DFT results

ωB97M-V//ωB97X-D3(BJ) run on gaseous Co(allyl)(CO), name: (allyl)(carbonyl)cobalt finished: Co 3d share of the extra electron's orbital in the relaxed anion = 95 %, root-mean-square radius of the extra electron's orbital in the relaxed anion = 0.8 Å
ωB97M-V//ωB97X-D3(BJ) run on gaseous CoCl3, name: cobalt trichloride finished: Co 3d share of the extra electron's orbital in the relaxed anion = 87 %, Cl 3p share of the extra electron's orbital in the relaxed anion = 13 %, root-mean-square radius of the extra electron's orbital in the relaxed anion = 1.1 Å